Simulation summary

Calculations on a surface O atom (bonded to 2 Al, and to Ta of the adsorbate; accepting an H bond from O; level with the adsorbate-free surface's top heavy atom) beside the adsorbed product of the step O-H* + Ta(NtBu)(NEt2)3 → O-Ta(NtBu)(NEt2)2* + HNEt2 on hydroxylated α-Al₂O₃(0001) surface with 15.3 bridging OH groups per nm² (coverage 0.73 × 10¹⁴ cm⁻²) with r²SCAN+rVV10 (remark: the product may have lower forms) yield a length of the shortest oxygen–aluminum bond of 1.83 angstrom, a largest bonded O–Al distance of 1.91 angstrom, a bond length between surface O and adsorbate Ta of 2.02 angstrom and a r(H···A) as hydrogen-bond acceptor from O–H of 2.10 angstrom.